Mg3Ag8In5 in Pm-3m, no spin by DFT (r2SCAN) → mass density 8.19 g/cm³, cohesion energy 2.61 eV atom⁻¹, density of states at the Fermi level 0.22 per eV per atom